| Crystal | Case | Method | Remark | Result |
|---|---|---|---|---|
| gaseous Ru(OH)4 | name: tetrahydroxoruthenium | ωB97M-V without VV10//ωB97X-D3(BJ) | - | molecular dipole moment 1.96 D |
| an isolated pair of neutral Be and F atoms | lowest electronic state found, positive if the F end is positive | scalar-relativistic r²SCAN | - | dipole moment function μ(R) at R = 0.6 Å 1.69 D; dipole moment function μ(R) at R = 0.7 Å 1.06 D; dipole moment function μ(R) at R = 0.8 Å 0.77 D; dipole moment function μ(R) at R = 0.9 Å 0.49 D; dipole moment function μ(R) at R = 1 Å 0.19 D; dipole moment function μ(R) at R = 1.1 Å -0.15 D |
| gaseous CH2CCH2 | - | PBE0-D3(BJ) | - | permanent dipole moment 0.00 D; E_HOMO -7.74 eV; computed HOMO-LUMO gap 7.66 eV; ZPE 144.9 kJ mol⁻¹; absolute entropy at 298 K and standard pressure 242 J/(mol K) |
| gaseous Ru(C14H24OSi2)(CO)3 (C14H24OSi2 has SMILES C[Si](C)(C)C1=C2CCCC2=C([Si](C)(C)C)C1=O) | from the crystal with space group P212121, 4 formula units per primitive cell | rev-vdW-DF2 | - | molecular dipole moment 4.32 D; average Ru–C bond length 2.155 Å |
| an isolated pair of neutral Cu and Y atoms | lowest electronic state found, positive if the Y end is positive | scalar-relativistic r²SCAN | - | dipole moment function μ(R) at R = 0.25 Å -1.25 D; dipole moment function μ(R) at R = 0.3 Å 6.98 D; dipole moment function μ(R) at R = 0.35 Å 5.87 D; dipole moment function μ(R) at R = 0.4 Å 3.81 D; dipole moment function μ(R) at R = 0.45 Å 2.11 D; dipole moment function μ(R) at R = 0.5 Å 1.52 D |
| neutral I atom interacting with a neutral Au atom in vacuum | lowest state identified, negative values mean the gold end is negative | scalar-relativistic r²SCAN | - | dipole moment function μ(R) at R = 1.5 Å 1.49 D; dipole moment function μ(R) at R = 1.6 Å 1.73 D; dipole moment function μ(R) at R = 1.8 Å 1.97 D; dipole moment function μ(R) at R = 2 Å 2.10 D; dipole moment function μ(R) at R = 2.2 Å 2.22 D; dipole moment function μ(R) at R = 2.4 Å 2.39 D |
| gaseous RhBr3 | name: rhodium tribromide | ωB97M-V without VV10//ωB97X-D3(BJ) | a ground state's spin is unsure | molecular dipole moment 2.05 D |
| gaseous Hf(MeCp)Me | name: methyl(methylcyclopentadienyl)hafnium | ωB97M-V without VV10//ωB97X-D3(BJ) | spin-contaminated | molecular dipole moment 2.09 D |
| gaseous Ir(C5Me5)(CO)2 | name: dicarbonyl(pentamethylcyclopentadienyl)iridium | ωB97M-V without VV10//ωB97X-D3(BJ) | - | molecular dipole moment 4.70 D |
| gaseous PtH(CH3)(CO)2 | - | ωB97X-D3(BJ) | - | molecular dipole moment 1.66 D |
| gaseous B(tBu)Cl2 | name: (tert-butyl)dichloroborane | ωB97M-V without VV10//ωB97X-D3(BJ) | - | molecular dipole moment 1.43 D |
| gaseous SnCl2(OiPr) | name: dichloro(isopropoxo)tin | ωB97M-V without VV10//ωB97X-D3(BJ) | - | molecular dipole moment 2.91 D |
| gaseous ZnBr | - | PBE0-D3(BJ) | - | dipole moment μ 2.51 D; E_HOMO -6.55 eV; computed HOMO–LUMO gap 2.94 eV; zero-point vibrational energy 1.6 kJ mol⁻¹; S°_298 256 J/(mol K); calculated harmonic wavenumber of the strongest IR absorption band 272 cm^-1 |
| gaseous GeCl(NH2)3 | name: triaminochlorogermane | ωB97M-V without VV10//ωB97X-D3(BJ) | - | molecular dipole moment 0.45 D |
| an isolated pair of neutral F and Na atoms | lowest electronic state found, positive if the Na end is positive | scalar-relativistic r²SCAN | - | dipole moment function μ(R) at R = 0.8 Å -3.43 D; dipole moment function μ(R) at R = 0.9 Å -3.70 D; dipole moment function μ(R) at R = 1 Å -1.62 D; dipole moment function μ(R) at R = 1.1 Å 1.80 D; dipole moment function μ(R) at R = 1.2 Å 4.59 D; dipole moment function μ(R) at R = 1.3 Å 5.52 D |
| gaseous BF(OH2) | name: aquafluoroboron | ωB97M-V without VV10//ωB97X-D3(BJ) | - | molecular dipole moment 1.49 D |